* pristine Mo(110), surface Mo atom (bonded to 10 Mo, and to Cl of the adsorbate; level with the adsorbate-free surface's top heavy atom; one of 2 alike) beside the adsorbed product of the step HfCl4 → HfCl3* + Cl*, coverage = 0.89/nm2: r²SCAN ΔSCF on r²SCAN+rVV10 geometries (remark: its lab check passed, but had no case like this; the product may have lower forms) Mo 3d5/2 BE (vs. EF, one-point calibration to experiment) 227.72 eV, XPS chemical shift of Mo 3d5/2 from the substrate component -0.17 eV, initial-state contribution to the Mo 3d5/2 core-level shift relative to the substrate peak 0.00 eV, final-state term of ΔEB(Mo 3d5/2) relative to the substrate peak -0.17 eV